Calculated properties

Compound; Symmetry; System; Theory; Remark; Result
HfCrN2; P-6; -; TPSS; "not the ground state; doubtful"; electronic density of states near the Fermi level (within about 0.4 eV) 0.453 states/eV per atom
Na2LiInP2 (sodium lithium indium phosphide); P-4m2; -; MS2; -; enthalpy of formation -0.54 eV per atom
Hg4SSe3; P3m1; +2.4% biaxial strain in the (0001) plane, other dimensions held; r²SCAN; -; "E_strain 11.14 meV atom⁻¹; half-trace of the in-plane stress tensor (compression negative) 2.492 GPa"
CdPTe3; C2/m; -; PBE+D3(BJ); doubtful; harmonic average of the effective mass of holes over crystal directions 0.418 m_e